[PBE+U] CsMnF4 [P4/n]: a-axis length = 8.113 Å, unit cell dimension c = 6.476 Å; vs measured: a = 7.944 Å (tetragonal, 298 K, X-ray diffraction)
[DFT-PBEsol] Mg1 S1 Se1 Zn1 [P3m1, trigonal], biaxially strained by -1.2% in the (0001) plane: a-axis length = 3.954 Å, unit cell dimension c = 6.564 Å, calculated density = 3.750 g/cm³, average nearest-neighbor distance = 2.374 Å, shortest Se–neighbor distance in the first coordination shell = 2.439 Å, d_max from Se to its first coordination shell = 2.584 Å